DFT results

| Compound | Symmetry | System | Theory | Lowest zone-centre optic mode frequency (negative when imaginary) [cm-1] |
|---|---|---|---|---|
| CuAuCdGeS3Te | #1 | at a pressure of 2 GPa | GGA-PBEsol | 31.28 |